First-principles data

- BaMg2Ag4 [I4/mmm], neutral H interstitial, 28-atom cell, from the pure elements: r2SCAN meta-GGA E_f 0.21 eV
- MoW2NbS8 [Pm], nanosheet, 1 layer: rVV10 vacuum work function 5.93 eV